Computed values

formula & space group & system & functional & remark & surface energy per unit area [J/m2] \\
\hline
HfWS4 & P21 & (100) surface, 11.3 Å film & DFT (PBEsol) & - & 0.6 \\
trigonal CdZn2STe2 & No. 156 & (11-20) facet, 4.2-Å-thick slab & SevenNet-0 (machine-learned potential) & - & 0.2 \\
monoclinic Y4CoAg & No. 15 & (0 0 1) facet, 11.6-Å-thick slab & HISS & doubtful: it includes the strain energy of another functional's geometry & 1.2 \\
trigonal SrZn2P2 & No. 164 & (11-20) facet, 8.1-Å-thick slab & DFT (PBEsol) & - & 0.8 \\
trigonal AlSnO3 & No. 162 & (10-10) facet, 8.6-Å-thick slab & DFT (PBEsol) & - & 1.1 \\
monoclinic Nb2V2C3 & No. 12 & (0 0 1) facet, 5.0-Å-thick slab & r2SCAN+SOC & doubtful: it includes the strain energy of another functional's geometry & 2.4 \\
CoPd4Al5 & P4/mmm & (110) surface, 6.3 Å film & r2SCAN meta-GGA & doubtful & 1.5 \\
tetragonal YScTe & No. 129 & (1 0 0) facet, 8.4-Å-thick slab & HSE06 hybrid DFT & doubtful: it includes the strain energy of another functional's geometry & 0.9 \\
cubic Ti6Ga2O & No. 225 & (1 1 1) facet, 4.6-Å-thick slab & HSE06 hybrid DFT & doubtful: it includes the strain energy of another functional's geometry & 2.4 \\
Zr4InSiC2 & P-6m2 & (11-20) surface, 6.6 Å film & r2SCAN+D3(BJ) & - & 2.2 \\
tetragonal PtZn3 & No. 139 & (1 0 0) facet, 5.7-Å-thick slab & CHGNet 0.3.0 (machine-learned potential) & - & 0.5 \\
hexagonal VNbCSn & No. 187 & (11-20) facet, 7.9-Å-thick slab & r2SCAN meta-GGA & - & 2.0 \\